DFT results

crystal, symmetry, theory, remark, "E_mix (ref. Ca2Ga2O5 and Pb2Ga2O5, both Ima2) [meV per atom]"
Ca3PbGa4O10, "P1, #1", hybrid DFT (HSE06), doubtful: it includes the strain energy of another functional's geometry, 5.793